Simulation summary

crystal & symmetry & case & expt. & functional & result \\
\hline
tetragonal Ta-Pt compound TaPt & P4/mmm, no. 123 & - & - & DFT-r2SCAN & heat of formation -0.66 eV/atom \\
W3NbC2N2 & Pmm2 & - & - & DFT-PBEsol & lowest optical phonon frequency at Γ (imaginary shown as negative) 117.0 cm⁻¹; λ 0.431; mean free path of electrons at 300 K 7.924 nm \\
monoclinic TiNbGe₂Si₂ & C2, no. 5 & - & - & HSEsol & D(E) averaged from about 0.2 eV below to about 0.2 eV above E_F 0.210 states/eV per atom \\
orthorhombic strontium tin sulfide SrSnS₂ & Pmc2₁, no. 26 & - & - & DFT-HSE06 & m_h* (harmonic average over directions) 0.118 m₀ \\
tungstenite (tungsten(IV) sulfide) & P6₃/mmc, no. 194 & shear strain of +3.38% between the [112̄0] and [0001] directions & unstrained WS2 (2H, P63/mmc): band gap 1.35 eV (bulk) & HSE06+D3 & calculated energy band gap 1.66 eV \\
Mg3GeC2N6 & C2/m & - & - & PET-OMAD-S (machine-learned potential) & heat of formation -0.43 eV/atom \\
monoclinic barium tin oxide BaSn₂O₃ & C2/c, no. 15 & - & - & DFT-PBEsol & lowest optical phonon frequency at Γ (imaginary shown as negative) 40.77 cm⁻¹; orientationally averaged electronic relative permittivity ε_r,∞ 6.204; orientationally averaged refractive index in the long-wavelength limit 2.491 \\
rhombohedral scandium gallium zinc oxide ScGaZnO₄ & R3m, no. 160 & biaxially strained by +0.75% in the (0001) plane & - & SevenNet-0+D3(BJ) (machine-learned potential) & strain energy per atom 1.062 meV/atom; avg. in-plane stress (+ = tension) 1.947 GPa \\
trigonal AuGeBi & P3m1, no. 156 & - & - & DFT-r2SCAN & incompressibility 45 GPa \\
orthorhombic Ti-Au-Al compound TiAuAl & Immm, no. 71 & - & - & PET-OMAD-S (machine-learned potential) & mean atomic volume 15.9 Å³ per atom \\
monoclinic Li₂HgSiS₃Se & Cm, no. 8 & - & - & r2SCAN+D3(BJ)-ATM & lowest optical phonon frequency at Γ (imaginary shown as negative) 47.21 cm⁻¹; orientationally averaged electronic relative permittivity ε_r,∞ 5.432; orientationally averaged refractive index in the long-wavelength limit 2.331 \\
rhombohedral Sn₅SSe₃Te & R3m, no. 160 & under uniaxial strain of +1.5% in the [0001] direction & - & SevenNet-l3i5 (machine-learned potential) & strain energy per atom 0.348 meV/atom; uniaxial stress σ (positive in tension) 0.274 GPa \\
MgZn3Se4 & R3m & on the lattice of CdZn3Se4 & - & optB88-vdW & calculated energy band gap 1.19 eV \\
trigonal Cr-Mo-Rh compound Cr₂MoRh₉ & P3̄m1, no. 164 & - & - & optB88-vdW & calculated energy band gap 0.00 eV \\
tetragonal Ag₂ZnSiTe₄ & I4̄, no. 82 & - & - & DFT-HSE06 & calculated lowest direct band-gap energy E_dir 1.556 eV; m_h* (harmonic average over directions) 0.271 m₀ \\
trigonal calcium zinc oxide Ca₂ZnO₃ & P3̄m1, no. 164 & - & - & AK13 & orientationally averaged electronic relative permittivity ε_r,∞ 3.760; orientationally averaged refractive index in the long-wavelength limit 1.939; Δn (n_e − n_o) -0.038 \\